First-principles data

[r²SCAN ΔSCF on r²SCAN+rVV10 geometries] dimerized (100) surface of Si0.5Ge0.5 with (2×1) periodicity and one chlorine atom adsorbed on each dimer atom, surface Si atom (bonded to Cl and Si, and to 2 O of the adsorbate; 1.6 Å below the adsorbate-free surface's top heavy atom) beside reacted RuO4 (split into O2Ru (on Ge and Si), O (on Ge and Si) and O (on Si)), coverage 0.82 × 10¹⁴ cm⁻² (remark: its lab check passed, but had no case like this; one random arrangement of the alloy; other products may be lower): EB(Si 2p3/2) (adsorbate-free surface E_vac = 0, calibrated to one experimental line) = 107.25 eV, ΔBE(Si 2p3/2) vs. the substrate peak = 1.94 eV, initial-state contribution to the Si 2p3/2 core-level shift relative to the substrate peak = 0.89 eV, final-state term of ΔEB(Si 2p3/2) relative to the substrate peak = 1.05 eV